crystal & space group & system & method & remark & result \\
\hline
Co3PdSi4 & R3 & - & PBE & doubtful & DOS within ~0.4 eV of EF 0.359 states/eV per atom \\
RbWO3 & Pm-3m & - & r2SCAN+rVV10 & - & calculated bandgap energy 0.00 eV \\
HfSnS2Se2 & P2/m & atomically thin sheet, 3 layers & PBE+D3(BJ) & - & average nearest-neighbor distance 2.600 angstrom; thickness d from the bottommost to the topmost atom 15.35 angstrom; average interlayer distance d 6.027 angstrom \\
ZnCd4SSe2Te2 & Cm & - & PBE & - & average distance from Zn to its 4 nearest neighbors 2.507 angstrom; average distance from Cd to its 4 nearest neighbors 2.746 angstrom \\
RbTl2Bi & I4/mmm & neutral Rb vacancy, under -0.8% of biaxial strain in the (001) plane, 32-atom cell & PBE & - & average nearest-neighbor outward relaxation at the defect site -0.318 angstrom; largest atomic shift in the host crystal 0.318 angstrom \\
monoclinic Ga2O3(1 0 0) surface & - & 17.9 Å film & RPBE & - & ionization potential (IP) 6.87 eV \\
YSc2InN4(1 0 0) surface & I4/mmm & 11.6 Å film & PBEsol & - & surface energy per unit area 1.04 J/m² \\
B20 NiSi & P213 & Ni-site Cu (CuNi), 12.5% Cu & PBEsol & - & DOS within ~0.4 eV of EF 0.399 states/eV per atom \\
AuCuFe2Bi2 & P-4m2 & (001) surface, 15.2 Å film & PBEsol & doubtful: it includes the strain energy of another functional's geometry & surface energy per unit area 0.67 J/m² \\
GeSiO4(0 1 0) surface & Cmmm & 12.3 Å film & PBE+D3(BJ) & - & ionization potential (IP) 7.76 eV \\
zinc-blende AlAs & F-43m & (110) surface, 10.0 Å film & MS2 & - & surface energy per unit area 0.89 J/m² \\
CaF2 & Fm-3m & neutral Ca vacancy (VCa), 24-atom cell, Ca-rich & PBE+D2 & doubtful: it includes the strain energy of another functional's geometry & defect formation energy 13.92 eV \\